Calculated properties

- monoclinic ordered Sn$_{0.375}$Si$_{0.125}$Ge$_{0.5}$ (Cm), neutral Sn vacancy (site 1 of 6), periodic cell with 48 atoms: r²SCAN (remark: doubtful: a label or description may not fit the structure that was computed) average outward displacement of the defect's nearest neighbors -0.742 Å
- cubic Fr$_{2}$LiInCl$_{6}$ (Fm$\bar{3}$m): DD-r2SCANH calculated widest gap in the density of states around E$_{F}$ 6.014 eV, calculated highest occupied to lowest unoccupied eigenvalue gap 6.014 eV
- (001) orthorhombic RuCoAl surface (Cmcm), 10.6 Å thick film: DFT-LDA net spin moment 0.6 μB per atom
- Y3NiZn2 (P2/m): HSE electronic density of states near the Fermi level (within about 0.4 eV) 0.530 states/eV per atom
- Zr2PdSi2 (Immm), (100) surface, 3.8 Å film: GGA-PBEsol electronic density of states near the Fermi level (within about 0.2 eV) 0.975 states/eV per atom
- trigonal ZrIrP (P31m), Fe incorporated on the Ir sublattice, 1/9 substitution: r²SCAN energy of substitution 0.4 eV
- tetragonal Li$_{3}$UO$_{4}$ (I4/mmm): GGA-PBEsol largest atomic spin magnetic moment 0.782 μB
- monoclinic ordered HfTe$_{1.25}$S$_{0.75}$ (Cm): TM calculated electronic band gap 0.0 eV
- tetragonal ThP$_{2}$S$_{6}$ (P4$_{2}$/m), neutral O interstitial defect, periodic cell with 36 atoms: HSE calculated widest gap in the density of states around E$_{F}$ 3.562 eV, calculated highest occupied to lowest unoccupied eigenvalue gap 3.562 eV
- tetragonal AgCu$_{4}$ (P4/mmm): r²SCAN a 2.703 Å, unit-cell parameter c 17.31 Å, mass density 9.507 g/cm³, ⟨d$_{NN}$⟩ 2.553 Å, shortest interatomic distance 2.488 Å
- tetragonal Au$_{5}$Ag$_{4}$Zn (P4/mmm): GGA-PBEsol calculated electronic band gap 0.0 eV
- monoclinic Rb$_{2}$LaBiSe$_{4}$ (P2/m), neutral Rb vacancy (site 2 of 2), 32-atom host supercell, chemical potentials taken from the elemental phases: GGA-PBEsol formation energy E$_{f}$ 3.4 eV